First-principles data

At the DFT (LDA) level, Fe2Al3 [I4/mmm] shows a magnetic moment of 0.00 μB/atom.

At the DFT (LDA) level, TiCoSb [P4/nmm] shows a lowest optical phonon at the zone centre (negative if imaginary) of 85.05 cm⁻¹.

At the DFT-PBEsol level, MgMoN2 [P63/mmc] (+1% biaxial strain in the (0001) plane) shows a strain normal to the (0001) plane of -0.334 %.

At the DFT-PBEsol level, orthorhombic CaLaRuCu [Amm2] (remark: without LO-TO splitting) shows a highest zone-center phonon of 201 cm-1.